Calculated properties

rhombohedral aluminium carbide; DFT-HSE06; theoretical bandgap 2.2 eV; vs expt.: band gap 3.0 eV (approximate value)
Y<sub>4</sub>MgS<sub>7</sub> (yttrium magnesium sulfide) in No. 8; DFT-r2SCAN; theoretical bandgap 1.8 eV
LuCuTe2 in P3m1; DFT-HSE06; theoretical bandgap 1.2 eV
Rb3VO4 in Pmn21; DFT-HSE06; theoretical bandgap 4.8 eV